Simulation summary

4H-carborundum, substitutional Ni on the Si site (Ni_{Si}), on the hexagonal site of Si, net spin 3 μB at charge -1 and 2 μB at charge -2
functional: DFT-r2SCAN
remark: this method missed its lab check
transition level above valence band (-1/-2): 2.13 eV
transition level below conduction band (-1/-2): 0.47 eV

reduced-density amorphous InGaZnO₄ (ρ = 4.75 g cm⁻³), Ga atom (neighbours O at 1.82, 1.84 and 1.84 Å; H at 1.62 Å; nearest metal Zn at 2.71 Å; 1.62 Å from the defect) at an O vacancy holding one H (charge 0; as H on metal; the missing O was bonded to 1 In, 1 Ga and 1 Zn; nearest metals In at 1.8 Å, Zn at 2.0 Å, Ga at 2.3 Å, In at 3.7 Å and Zn at 4.1 Å)
functional: HSE06 on r²SCAN geometries
remark: not checked against measurements; a learned potential made the glass; this method's Ga and In couplings were 30 to 70% too small in two measured radicals; the isotropic part lacks core polarization; this form is never the stable one in HSE06
isotropic ⁶⁹Ga hyperfine coupling: 597 MHz
principal ⁶⁹Ga hyperfine value (smallest in size): 562 MHz
principal ⁶⁹Ga hyperfine value (middle in size): 563 MHz
principal ⁶⁹Ga hyperfine value (largest in size): 665 MHz

bare Rh(111) surface, reaction H2O → OH* + H* (dissociative adsorption), 0.99 nm² cell
functional: RPBE//r²SCAN+rVV10
remark: r2SCAN+rVV10 missed its lab check on barriers; its electronic state is in doubt; r2SCAN+rVV10's magnetism here may be an artefact
activation barrier (from the adsorbed state): 1.01 eV
transition-state energy (relative to the separated reactants): 0.95 eV
reverse barrier: 0.80 eV

wurtzite-type AlN with magnesium substituted on 16.7% and zirconium on 16.7% of the cation sites, (0001) film at -2% biaxial strain, one quasi-random Al32Mg8Zr8N48 cell, single domain
functional: DFT (LDA)
remark: not checked against measurements
elastic constant C11: 314 GPa
elastic constant C12: 157 GPa
elastic constant C13: 129 GPa
elastic constant C33: 270 GPa
elastic constant C44: 80 GPa

a-SiO₂ (4.1 Si-CH₃/nm²), etch step (*O)2Si(CH3)2 + HF(g) + H2O(g) → (*O)2SiF(CH3) + CH4(g) + H2O(g) (HF replacing CH3, with H2O as the proton's relay), at the Si that starts bonded to O at 1.64, O at 1.65, C at 1.84 and C at 1.85 Å, whose 1.85 Å bond breaks, 1.45 nm² cell
functional: HSE06-D3(BJ)//r²SCAN+rVV10 with a ωB97M-V cluster correction
remark: not checked against measurements; one patch of a glass that a learned potential made; one site of one small amorphous model
co-adsorption energy of both molecules before reaction (negative if bound): -0.91 eV

reaction [NiCl2]2(g) + 4 SiH2Cl2(g) → Ni2Si(s) + 3 SiCl4(g) + 4 H2(g)
functional: ωB97M(2) with measured sublimation enthalpies and rev-vdW-DF2's formation energy of the solid
remark: the same calculation in ωB97M-V missed its lab check
reaction enthalpy at 298 K: -5.70 eV

pair of neutral Sr and Y atoms in vacuum, lowest electronic state found, head-on collision, by centre-of-mass energy
functional: scalar-relativistic LDA
remark: not checked against measurements
distance of closest approach (at 1 eV): 2.350 Å
distance of closest approach (at 3 eV): 2.097 Å
distance of closest approach (at 10 eV): 1.786 Å
distance of closest approach (at 30 eV): 1.499 Å
distance of closest approach (at 100 eV): 1.181 Å
distance of closest approach (at 300 eV): 0.904 Å

pristine W(110), surface W atom (bonded to 10 W, and to O of the adsorbate; 0.1 Å above the adsorbate-free surface's top heavy atom) beside intact adsorbed MeOH, coverage 0.88 per nm²
functional: r²SCAN ΔSCF on r²SCAN+rVV10 geometries
remark: its lab check passed, but had no case like this
core-level W 4f7/2 binding energy (from the Fermi level, calibrated to one measured line): 31.41 eV
core-level W 4f7/2 binding-energy shift (relative to the substrate's own line): 0.02 eV
initial-state part of the W 4f7/2 shift (relative to the substrate's own line): 0.19 eV
final-state (screening) part of the W 4f7/2 shift (relative to the substrate's own line): -0.17 eV

an isolated pair of neutral Rb and Os atoms, lowest electronic state found, head-on collision, by centre-of-mass energy
functional: scalar-relativistic ωB97M-V
remark: not checked against measurements
distance of closest approach (at 300 eV): 0.943 Å
distance of closest approach (at 1000 eV): 0.698 Å
distance of closest approach (at 3000 eV): 0.514 Å

beta-Si3N4 (space group P63/m), C on Si's site, charge -3, spin 1/2, about C1 symmetry, nucleus: Si with 4 N at 1.73 to 1.77 Å, 3.03 Å from the atom with the most spin
functional: DD-PBE0 on HSE06 geometries
remark: this charge is never the stable one; the isotropic part lacks core polarization
isotropic ²⁹Si hyperfine coupling a: -18.2 MHz
axial ²⁹Si hyperfine coupling b (A∥ = a + 2b): -2.63 MHz

Zr at the (101̄2)[12̄10] symmetric tilt grain boundary of hcp Ru, one solute atom per 0.69 nm²
functional: DFT-PBEsol
remark: the same calculation in r2SCAN missed its lab check
segregation energy from a substitutional site in bulk Ru (negative if bound) (most stable site): -1.04 eV

a-WO₃ surface (4.1 OH nm⁻²) representing the native oxide of tungsten, reaction Ru(EtCp)2 → Ru(EtCp)* + EtCp* (Ru(EtCp)2 = bis(ethylcyclopentadienyl)ruthenium), 1.46 nm² cell
functional: r²SCAN+rVV10
remark: not checked against measurements; one patch of a glass that a learned potential made
reaction energy (from the separated reactants to the adsorbed products): 0.73 eV

the gas-phase reaction TaH(OMe)4 → Ta(OMe)3 + MeOH
functional: transition-state theory on PBE0-D3(BJ)
remark: not checked against measurements; the saddle lies below the separated products
log10 of the high-pressure rate constant in s⁻¹ (200 °C): -12.0
log10 of the high-pressure rate constant in s⁻¹ (300 °C): -7.5
log10 of the high-pressure rate constant in s⁻¹ (400 °C): -4.3

MnP-type NiSi (space group Pnma), interstitial N, in the lowest form on its migration path
functional: DFT-r2SCAN
remark: a rival form or path lies close; not checked against measurements
lowest principal value of the elastic dipole (positive if it expands the crystal): 7.0 eV
middle principal value of the elastic dipole (positive if it expands the crystal): 9.4 eV
highest principal value of the elastic dipole (positive if it expands the crystal): 15.3 eV

Si-doped monoclinic ZrO₂ (P21/c) with 3.12% of cation sites substituted, stress-free, one quasi-random Zr31SiO64 cell
functional: DFT-PBEsol
remark: not checked against measurements
mean optical permittivity: 5.25

Y single atom + V_S(top) + V_S(bottom), same column, in free-standing 1H-MoS₂ monolayer, where it lands, in a periodic sheet of 79 atoms
functional: r²SCAN+rVV10
highest filled level relative to the vacuum (on the atom's side): -4.91 eV
lowest empty level relative to the vacuum (on the atom's side): -4.29 eV